Q: What does r²SCAN give for α-sodium trioxovanadate(V) (face: (1 0 1))?
A: The contribution of {101} to the surface area of the equilibrium crystal shape (ECS) is 13 %.